the reaction Ru(C2H5)Cp(CO)* → Ru(C2H5)(Cp)* + CO* on Ru(10-15) was studied in rev-vdW-DF2, where its imaginary frequency of the transition state (magnitude, rigid slab) equals 203 cm⁻¹ and its zero-point energy contribution to the forward activation barrier equals -0.01 eV.